r2SCAN+U predicts that orthorhombic MnCa2O3 (Fddd) has a magnetic moment per atom of 0.00 μB per atom.